First-principles data

1. Ni2 Pu2 Sn1(100) slab (P4/mbm, No. 127), 10.6 Å thick layer: MACE-MPA-0 (machine-learned potential) (remark: not the ground state) E_surf 1.23 J m-2